First-principles data

We ran r2SCAN on VPd₂Cu (I4/mmm) and found that its heat of formation is -0.24 eV/atom.
We ran PET-OMAD-S (machine-learned potential) on Y₂AgSn (P4/mmm) and found that its atomic volume is 24.3 Å3/atom.
When Hf₂ZnN (R3̄m) is calculated with RPA@r2SCAN (remark: doubtful: it includes the strain energy of another functional's geometry), the heat of formation is -0.95 eV/atom.
When TiAl₂ (P6/mmm) is calculated with HSE06, the lowest zone-centre optic mode frequency (negative when imaginary) is 106.6 cm-1.
We ran vdW-DF on ZrSSe (P3m1) (+2% biaxial strain in the (0001) plane) and found that its atomic volume is 27.4 Å3/atom.
We ran rigid-ion Morse (force field) on Mg₂ZnO₃ (P4/nmm) (+3% uniaxial strain along [100], other dimensions held) and found that its elastic strain energy is 7.742 meV/atom and its uniaxial stress (+ tensile, − compressive) is 8.507 GPa.
We ran HSE06 on Ba₂Ag₂SO₃ (Fmmm) (remark: doubtful: the cell and its end members may not have kept one structure) and found that its enthalpy of mixing ΔH_mix from the P4/mmm end members BaAgO₂ and BaAgS₂ is 129.8 meV/atom.
When Ba₃MoO₆ (C2/m) (+2% biaxial strain in the (010) plane, other dimensions held) is calculated with HSE06, the computed direct band gap is 3.613 eV.
When MoRhNi (P63/mmc) (on the lattice of TaRhNi) is calculated with r2SCAN, the magnetic moment per atom is 0.38 μB per atom.
We ran r2SCAN+rVV10 on Ge₅Si (P3̄m1) and found that its atomic volume is 22.1 Å3/atom.
When Cd₂Zn₂S₃Te (R3m) (-1% biaxial strain in the (0001) plane) is calculated with MACE-MPA-0 (machine-learned potential), the atomic volume is 24.9 Å3/atom.
We ran r2SCAN on Cd₅HgS₄Te₂ (P1) and found that its atomic volume is 28.4 Å3/atom.
When CSi₂ (I4̄m2) is calculated with SCAN, the mean density of states in a window of roughly ±0.2 eV centred on EF is 0.110 states/eV per atom.
When Hf₂MnRu (Fm3̄m) is calculated with PBEsol, the lowest zone-centre optic mode frequency (negative when imaginary) is 161.5 cm-1.
We ran r2SCAN on ordered Mg₀.₅Zn₀.₅Te (P4̄m2) (-2.4% uniaxial strain along [001]) and found that its lattice constant a is 4.471 Å, its lattice parameter c is 6.185 Å, its crystal density is 4.631 g/cc, its average nearest-neighbour interatomic distance is 2.694 Å, its minimum distance from Te to its nearest neighbors is 2.669 Å and its d_max from Te to its first coordination shell is 2.769 Å.
We ran MN15-L on lithium niobite (P6₃/mmc) (+1.6% biaxial strain in the (11-20) plane) and found that its computed direct band gap is 1.755 eV.